Simulation summary

formula & symmetry & theory & mean nearest-neighbour (NN) distance of tantalum for a coordination number of 14 [Å] \\
\hline
Ti3Ta2NbMn3Ru3 & Cmm2 & DFT (r2SCAN) & 2.832 \\